Relaxed structures from a DFT study of Si on Al's site at the Sb core of the 30° Shockley partial in AlSb (F-43m)

They can include metastable forms and reference structures, such as a clean host or a free molecule. Learned potentials proposed many of the starting structures, and made any amorphous part.

The defect in the dipole's cell (Al287Sb288Si, charge -2, net moment 1 μB), relaxed in r2SCAN:
576
Lattice="23.3494 -21.4254 1.0394 22.1577 21.4254 -0.9375 0 0 17.4789" pbc="T T T"
Sb 13.616 10.239 -0.407
Al 16.156 11.124 -0.267
Al 31.307 11.164 -0.322
Sb 18.727 6.675 -0.22
Sb 26.317 6.678 -0.181
Al 21.256 7.561 -0.181
Al 28.831 7.57 -0.237
Sb 21.239 10.239 -0.192
Sb 28.802 10.245 -0.236
Al 23.765 11.132 -0.184
Sb 16.188 13.808 -0.236
Al 18.727 14.695 -0.155
Al 26.304 14.709 -0.17
Al 26.388 4.004 -0.123
Sb 23.78 13.809 -0.142
Sb 18.795 17.371 -0.059
Sb 26.369 17.383 -0.099
Al 16.434 0.439 0.031
Al 21.335 18.28 -0.028
Sb 13.933 -0.464 0.086
Al 29.272 -3.12 0.248
Al 14.101 -3.121 0.258
Sb 34.468 -3.912 0.413
Al 11.643 -6.706 0.499
Al 34.449 -6.618 0.519
Sb 11.591 -4.02 0.501
Sb 9.141 -7.603 0.664
Al 6.74 -3.127 0.811
Al 37.029 -3.068 0.911
Sb 6.871 -0.461 0.994
Al 4.381 0.459 1.042
Sb 44.861 -0.465 1.188
Al 42.375 0.449 1.245
Sb 4.63 3.132 1.322
Sb 37.191 -0.407 1.371
Al 7.204 3.987 1.4
Sb 7.249 6.677 1.49
Al 37.579 4.079 1.62
Sb 37.624 6.74 1.661
Al 9.8 7.536 1.685
Sb 12.41 3.042 1.81
Sb 35.071 3.26 1.81
Al 32.589 7.629 1.806
Sb 32.573 10.289 1.836
Al 12.348 11.164 1.753
Al 14.938 3.971 1.943
Sb 14.906 6.66 1.86
Sb 30.097 6.685 1.938
Sb 17.433 10.238 1.93
Al 30.159 4.009 2.002
Sb 22.531 6.673 2.011
Al 17.439 7.556 1.952
Al 25.05 7.563 2.005
Sb 25.022 10.236 1.998
Al 19.967 11.128 1.99
Al 27.54 11.13 1.959
Sb 19.99 13.807 2.031
Sb 27.539 13.799 2.003
Sb 32.742 -0.454 2.115
Sb 20.077 3.112 2.052
Sb 27.655 3.11 2.065
Al 22.596 3.998 2.071
Al 22.521 14.704 2.052
Sb 22.588 17.38 2.141
Al 25.122 18.293 2.117
Sb 17.742 -0.454 2.215
Sb 25.307 -0.459 2.211
Al 12.594 0.381 2.25
Al 20.24 0.44 2.198
Al 27.815 0.436 2.175
Sb 20.396 -18.297 2.401
Al 22.92 -17.393 2.367
Sb 22.994 -14.716 2.445
Al 22.995 -6.689 2.443
Sb 22.931 -4.016 2.366
Al 17.853 -3.124 2.37
Al 25.452 -3.13 2.373
Al 17.977 -13.804 2.507
Al 25.524 -13.824 2.457
Sb 17.982 -11.134 2.532
Sb 25.551 -11.146 2.482
Al 28.086 -10.265 2.531
Al 20.499 -10.248 2.482
Sb 20.475 -7.576 2.459
Sb 28.077 -7.586 2.497
Al 15.423 -6.697 2.525
Sb 15.348 -4.032 2.451
Sb 30.567 -4.014 2.475
Al 33.093 -3.079 2.529
Al 12.934 -10.261 2.647
Al 30.61 -6.692 2.577
Al 35.053 0.721 2.618
Sb 33.171 -11.187 2.68
Sb 12.915 -7.596 2.662
Sb 35.72 -7.56 2.736
Al 10.382 -3.095 2.787
Al 7.893 -6.726 2.877
Al 38.27 -6.705 2.978
Sb 7.913 -4.073 2.968
Sb 38.328 -4.025 3.071
Al 40.892 -3.147 3.174
Sb 3.103 -0.448 3.215
Al 8.133 0.443 3.198
Al 0.605 0.453 3.288
Sb 41.138 -0.477 3.411
Sb 10.495 -0.576 3.476
Al 38.645 0.397 3.513
Sb 8.464 3.1 3.602
Sb 38.801 3.098 3.754
Al 11.058 3.896 3.929
Sb 11.07 6.608 3.902
Al 36.365 7.631 3.856
Al 33.869 4.186 4.005
Sb 33.83 6.825 3.998
Al 13.604 7.541 4.019
Sb 13.616 10.242 3.964
Al 31.312 11.145 4.047
Sb 18.73 6.676 4.15
Al 28.833 7.571 4.129
Sb 28.801 10.24 4.132
Al 16.154 11.131 4.104
Sb 16.181 13.818 4.137
Sb 16.269 3.098 4.158
Sb 31.427 3.11 4.174
Al 18.788 3.999 4.219
Al 26.384 3.998 4.243
Sb 26.32 6.672 4.187
Al 21.257 7.561 4.189
Sb 21.237 10.237 4.177
Al 23.761 11.13 4.187
Sb 23.773 13.805 4.228
Al 18.723 14.699 4.219
Al 26.294 14.707 4.202
Al 31.522 0.413 4.324
Sb 23.874 3.107 4.266
Sb 18.787 17.376 4.32
Sb 26.34 17.381 4.288
Al 21.329 18.283 4.342
Sb 14.034 -0.473 4.409
Sb 21.526 -0.453 4.392
Sb 29.025 -0.461 4.404
Al 16.507 0.43 4.407
Al 24.031 0.435 4.381
Sb 24.171 -18.293 4.541
Al 21.646 -3.124 4.534
Al 19.145 -17.401 4.602
Al 26.716 -17.397 4.555
Sb 26.788 -14.716 4.639
Al 21.736 -13.824 4.637
Sb 24.264 -7.581 4.637
Al 19.204 -6.685 4.64
Sb 19.134 -4.015 4.56
Sb 26.733 -4.025 4.582
Al 29.258 -3.124 4.625
Sb 19.216 -14.721 4.675
Al 29.336 -13.843 4.711
Sb 29.366 -11.153 4.727
Sb 21.755 -11.147 4.664
Al 24.28 -10.257 4.663
Al 16.719 -10.245 4.723
Sb 16.692 -7.578 4.704
Al 26.793 -6.7 4.667
Al 14.107 -3.136 4.651
Sb 14.206 -11.135 4.815
Al 31.907 -10.263 4.843
Sb 31.92 -7.564 4.786
Sb 34.485 -3.911 4.778
Al 11.677 -6.766 4.895
Al 34.455 -6.618 4.886
Sb 11.65 -4.128 4.887
Sb 9.151 -7.623 5.031
Al 6.696 -3.116 5.176
Al 35.108 0.721 5.233
Al 37.068 -3.103 5.26
Sb 6.813 -0.438 5.352
Al 4.342 0.464 5.431
Sb 44.835 -0.459 5.562
Al 42.334 0.446 5.64
Sb 37.417 -0.475 5.721
Sb 4.621 3.135 5.701
Al 7.193 3.999 5.784
Sb 7.246 6.684 5.87
Al 37.603 4.086 5.953
Sb 37.628 6.747 6.018
Sb 35.114 3.237 6.133
Al 9.801 7.533 6.058
Al 12.347 11.166 6.124
Sb 12.405 3.026 6.164
Sb 14.903 6.652 6.227
Al 32.582 7.635 6.212
Sb 32.571 10.29 6.224
Al 14.935 3.96 6.304
Al 30.148 4.01 6.34
Sb 30.09 6.685 6.309
Al 17.436 7.551 6.319
Sb 17.431 10.234 6.297
Al 27.537 11.123 6.328
Sb 20.085 3.113 6.422
Sb 27.646 3.108 6.435
Al 22.602 3.999 6.442
Sb 22.533 6.673 6.38
Al 25.052 7.56 6.372
Sb 25.019 10.233 6.367
Al 19.964 11.122 6.359
Sb 19.987 13.799 6.399
Sb 27.532 13.79 6.371
Al 22.515 14.698 6.421
Sb 32.956 -0.393 6.47
Al 12.649 0.359 6.545
Sb 22.572 17.373 6.512
Al 25.096 18.289 6.493
Sb 17.79 -0.457 6.596
Sb 25.276 -0.464 6.594
Al 20.275 0.443 6.572
Al 27.773 0.435 6.572
Al 22.914 -17.394 6.737
Sb 22.92 -4.017 6.736
Al 17.877 -3.128 6.748
Al 25.441 -3.133 6.745
Sb 20.386 -18.298 6.773
Sb 22.992 -14.716 6.814
Al 25.525 -13.824 6.826
Sb 20.47 -7.574 6.829
Al 22.989 -6.689 6.813
Sb 15.382 -4.035 6.83
Sb 30.592 -3.992 6.84
Al 17.98 -13.8 6.872
Sb 17.98 -11.131 6.9
Sb 25.553 -11.144 6.851
Al 28.09 -10.261 6.902
Al 20.497 -10.246 6.851
Sb 28.086 -7.578 6.866
Al 15.433 -6.701 6.9
Al 30.622 -6.677 6.944
Al 33.124 -3.044 6.886
Al 12.948 -10.302 7.029
Sb 12.947 -7.655 7.045
Sb 33.171 -11.189 7.053
Sb 35.717 -7.559 7.109
Al 10.419 -3.25 7.124
Al 7.883 -6.733 7.23
Sb 7.898 -4.08 7.321
Al 38.264 -6.701 7.359
Sb 38.312 -4.018 7.467
Al 40.875 -3.135 7.554
Sb 10.453 -0.66 7.59
Sb 3.073 -0.454 7.589
Al 8.061 0.424 7.579
Al 0.595 0.458 7.651
Sb 41.05 -0.456 7.817
Al 38.548 0.477 7.962
Sb 8.471 3.076 7.971
Sb 38.782 3.153 8.136
Al 36.371 7.601 8.232
Al 11.07 3.876 8.297
Al 33.866 4.057 8.349
Sb 11.072 6.593 8.272
Sb 13.615 10.238 8.332
Sb 33.856 6.726 8.356
Al 13.604 7.537 8.385
Al 31.3 11.16 8.415
Sb 16.269 3.099 8.522
Sb 31.39 3.133 8.533
Sb 18.73 6.677 8.518
Al 28.829 7.563 8.502
Sb 21.236 10.238 8.547
Sb 28.798 10.234 8.501
Al 16.155 11.123 8.472
Sb 16.186 13.807 8.504
Al 31.603 0.47 8.614
Sb 23.876 3.107 8.639
Al 18.789 3.999 8.585
Al 26.387 4.001 8.617
Sb 26.315 6.673 8.559
Al 21.257 7.562 8.558
Al 23.76 11.13 8.556
Sb 23.77 13.805 8.599
Al 18.725 14.694 8.586
Al 26.29 14.707 8.567
Sb 29.095 -0.452 8.741
Sb 18.793 17.37 8.682
Sb 26.335 17.38 8.656
Al 21.332 18.279 8.716
Sb 14.04 -0.47 8.762
Sb 21.524 -0.456 8.78
Al 16.513 0.43 8.757
Al 24.022 0.435 8.769
Sb 24.166 -18.289 8.911
Al 26.709 -17.389 8.928
Sb 19.138 -4.02 8.945
Sb 26.74 -4.018 8.948
Al 21.648 -3.127 8.913
Al 19.144 -17.393 8.977
Sb 19.213 -14.714 9.046
Sb 26.786 -14.711 9.011
Al 21.735 -13.821 9.007
Sb 21.756 -11.143 9.033
Al 24.282 -10.255 9.032
Sb 24.266 -7.578 9.005
Al 19.205 -6.69 9.017
Al 26.796 -6.695 9.035
Al 14.111 -3.138 9.01
Al 29.269 -3.12 8.987
Al 29.334 -13.841 9.089
Sb 29.364 -11.153 9.101
Al 16.716 -10.255 9.098
Sb 16.694 -7.586 9.082
Sb 14.208 -11.163 9.203
Al 31.906 -10.263 9.213
Sb 31.917 -7.565 9.157
Al 11.687 -6.811 9.248
Sb 34.469 -3.911 9.152
Al 34.449 -6.617 9.259
Sb 11.678 -4.186 9.27
Sb 9.144 -7.612 9.393
Al 6.689 -3.11 9.529
Al 37.031 -3.067 9.649
Sb 6.77 -0.434 9.762
Al 4.302 0.464 9.801
Sb 44.852 -0.464 9.922
Al 42.368 0.449 9.981
Sb 37.196 -0.406 10.109
Sb 4.614 3.133 10.069
Al 7.198 3.973 10.157
Sb 7.247 6.665 10.242
Al 37.58 4.079 10.362
Sb 37.623 6.741 10.407
Al 9.8 7.525 10.425
Sb 12.431 3.04 10.548
Al 32.589 7.622 10.545
Al 12.347 11.162 10.492
Sb 35.072 3.26 10.55
Sb 14.91 6.665 10.595
Sb 32.574 10.28 10.57
Al 14.951 3.978 10.671
Al 30.159 4.005 10.743
Sb 30.096 6.681 10.679
Al 17.442 7.558 10.689
Al 25.05 7.561 10.744
Sb 17.433 10.24 10.67
Sb 25.02 10.234 10.737
Al 19.966 11.128 10.73
Al 27.538 11.125 10.694
Sb 27.534 13.794 10.735
Sb 10.338 -0.646 10.838
Sb 20.079 3.112 10.792
Sb 27.654 3.108 10.806
Al 22.597 3.998 10.811
Sb 22.53 6.673 10.75
Sb 19.986 13.806 10.773
Al 22.516 14.702 10.794
Sb 32.743 -0.453 10.855
Al 12.75 0.384 10.935
Al 20.256 0.442 10.949
Al 27.814 0.435 10.919
Sb 22.578 17.377 10.891
Al 25.108 18.289 10.869
Sb 17.766 -0.458 10.968
Sb 25.306 -0.459 10.958
Sb 20.392 -18.297 11.14
Al 22.915 -17.391 11.106
Sb 22.932 -4.016 11.108
Al 17.866 -3.127 11.126
Al 25.452 -3.13 11.114
Sb 22.992 -14.714 11.184
Al 17.976 -13.805 11.248
Al 25.522 -13.822 11.196
Sb 25.549 -11.144 11.221
Al 20.498 -10.248 11.223
Sb 20.475 -7.576 11.202
Sb 28.077 -7.586 11.237
Al 22.994 -6.689 11.184
Sb 15.361 -4.033 11.207
Sb 30.567 -4.013 11.214
Sb 17.981 -11.135 11.274
Al 28.086 -10.266 11.274
Al 15.43 -6.7 11.272
Al 30.61 -6.692 11.316
Al 33.093 -3.078 11.267
Sb 33.171 -11.195 11.421
Al 12.947 -10.297 11.408
Sb 12.94 -7.643 11.428
Al 10.396 -3.2 11.422
Al 35.056 0.72 11.357
Sb 35.719 -7.562 11.476
Al 7.884 -6.727 11.594
Al 38.268 -6.706 11.718
Sb 7.897 -4.072 11.676
Sb 38.327 -4.025 11.811
Al 40.891 -3.147 11.916
Sb 3.046 -0.453 11.967
Al 8.178 0.383 11.969
Al 0.565 0.457 12.036
Sb 41.14 -0.477 12.153
Al 38.647 0.395 12.253
Sb 8.494 3.057 12.343
Sb 38.8 3.096 12.495
Sb 11.076 6.598 12.643
Al 36.368 7.626 12.609
Al 11.074 3.883 12.67
Al 33.87 4.185 12.746
Sb 33.831 6.824 12.739
Sb 13.615 10.24 12.703
Al 13.606 7.54 12.755
Al 16.154 11.13 12.844
Al 31.313 11.133 12.779
Sb 16.265 3.104 12.894
Sb 31.428 3.11 12.914
Sb 18.73 6.676 12.889
Sb 26.32 6.673 12.927
Al 21.258 7.562 12.929
Al 28.833 7.57 12.869
Sb 21.239 10.238 12.917
Sb 28.8 10.24 12.869
Al 23.764 11.132 12.926
Sb 16.18 13.817 12.878
Al 26.3 14.71 12.934
Sb 23.873 3.108 13.007
Al 18.788 3.999 12.958
Al 26.384 3.998 12.984
Sb 23.778 13.808 12.968
Al 18.721 14.698 12.961
Sb 26.366 17.384 13.033
Sb 21.521 -0.452 13.15
Sb 29.027 -0.461 13.145
Al 16.485 0.436 13.126
Al 24.028 0.436 13.13
Al 31.524 0.413 13.065
Sb 18.783 17.375 13.064
Al 21.324 18.283 13.089
Sb 14.002 -0.465 13.17
Sb 24.162 -18.29 13.282
Al 19.143 -17.402 13.343
Al 26.707 -17.389 13.297
Sb 19.144 -4.015 13.313
Sb 26.735 -4.024 13.322
Al 21.654 -3.123 13.28
Sb 19.216 -14.722 13.415
Sb 26.784 -14.711 13.381
Al 21.736 -13.825 13.378
Sb 21.756 -11.147 13.404
Al 24.281 -10.258 13.403
Sb 24.265 -7.582 13.377
Al 19.209 -6.685 13.387
Al 26.793 -6.699 13.407
Al 14.111 -3.124 13.399
Al 29.26 -3.124 13.364
Al 29.335 -13.848 13.458
Sb 29.366 -11.158 13.47
Al 16.721 -10.247 13.468
Sb 16.696 -7.579 13.452
Sb 31.92 -7.566 13.524
Sb 34.484 -3.912 13.517
Sb 14.211 -11.141 13.582
Al 31.906 -10.265 13.581
Al 11.665 -6.779 13.622
Al 34.454 -6.62 13.625
Sb 11.618 -4.112 13.638
Sb 9.146 -7.632 13.748
Al 6.721 -3.088 13.885
Al 37.067 -3.103 14
Al 35.111 0.72 13.972
Sb 6.781 -0.421 14.123
Al 4.308 0.472 14.151
Sb 44.825 -0.46 14.32
Al 42.327 0.445 14.389
Sb 4.623 3.137 14.434
Sb 37.419 -0.476 14.462
Al 7.212 3.963 14.52
Sb 7.25 6.659 14.61
Al 37.605 4.081 14.696
Sb 37.632 6.741 14.765
Al 9.799 7.53 14.793
Sb 12.403 3.011 14.924
Sb 35.114 3.236 14.874
Al 12.346 11.163 14.863
Al 14.931 3.958 15.045
Sb 14.9 6.65 14.966
Sb 30.092 6.69 15.049
Al 32.584 7.638 14.952
Sb 17.431 10.232 15.037
Sb 32.571 10.295 14.963
Sb 10.28 -0.741 15.092
Al 30.15 4.013 15.08
Sb 22.534 6.676 15.12
Al 17.435 7.549 15.059
Al 25.055 7.567 15.112
Sb 25.029 10.243 15.106
Al 19.965 11.122 15.099
Al 27.55 11.137 15.066
Sb 19.991 13.8 15.139
Sb 27.551 13.814 15.105
Sb 32.959 -0.394 15.21
Sb 20.08 3.115 15.164
Sb 27.647 3.111 15.174
Al 22.6 4 15.182
Al 22.52 14.7 15.161
Al 25.111 18.293 15.228
Sb 25.28 -0.463 15.336
Sb 17.734 -0.448 15.345
Al 12.674 0.344 15.336
Al 20.239 0.443 15.318
Al 27.776 0.437 15.313
Sb 22.583 17.375 15.252
Sb 20.383 -18.299 15.514
Al 22.91 -17.394 15.478
Sb 22.927 -4.018 15.478
Al 17.877 -3.118 15.49
Al 25.447 -3.132 15.486
Sb 22.991 -14.716 15.555
Al 17.982 -13.802 15.613
Al 25.523 -13.823 15.568
Sb 17.984 -11.134 15.642
Sb 25.553 -11.143 15.591
Al 28.089 -10.259 15.64
Al 20.501 -10.248 15.593
Sb 20.475 -7.577 15.571
Sb 28.087 -7.577 15.605
Al 15.43 -6.697 15.642
Al 22.994 -6.69 15.554
Sb 15.377 -4.028 15.571
Sb 30.593 -3.992 15.579
Al 33.124 -3.044 15.626
Al 30.623 -6.677 15.682
Sb 33.17 -11.192 15.79
Al 12.939 -10.271 15.78
Sb 12.926 -7.607 15.8
Sb 35.715 -7.561 15.849
Si 10.415 -3.188 15.794
Al 7.92 -6.745 15.959
Sb 7.962 -4.065 16.028
Al 38.262 -6.702 16.099
Sb 38.309 -4.019 16.208
Al 40.871 -3.137 16.296
Sb 3.091 -0.452 16.336
Al 8.197 0.373 16.317
Al 0.606 0.456 16.401
Sb 41.048 -0.458 16.565
Al 38.546 0.474 16.706
Sb 8.5 3.048 16.713
Sb 38.783 3.148 16.878
Al 11.073 3.897 17.045
Sb 11.074 6.607 17.01
Al 36.369 7.608 16.969
Al 33.867 4.059 17.088
Sb 33.856 6.73 17.097
Al 13.607 7.539 17.127
Sb 16.256 3.106 17.267
Sb 31.391 3.135 17.272
Al 18.784 3.997 17.328
Al 31.606 0.472 17.352
Sb 23.877 3.109 17.378
Sb 21.515 -0.454 17.513
Sb 29.099 -0.452 17.479
Al 24.016 0.436 17.504
Sb 24.17 -18.29 17.648
Al 19.145 -17.394 17.719
Al 26.714 -17.392 17.663
Al 21.736 -13.823 17.748
Sb 24.27 -7.579 17.746
Sb 19.139 -4.018 17.68
Sb 26.744 -4.018 17.688
Al 21.649 -3.125 17.65
Sb 19.215 -14.715 17.787
Sb 26.787 -14.713 17.75
Al 29.334 -13.84 17.818
Sb 29.364 -11.152 17.835
Sb 21.759 -11.145 17.774
Al 16.717 -10.255 17.835
Al 24.284 -10.255 17.773
Sb 16.693 -7.585 17.818
Al 19.205 -6.689 17.753
Al 26.799 -6.694 17.774
Sb 14.205 -11.153 17.939
Al 31.905 -10.262 17.95
Sb 31.916 -7.564 17.895
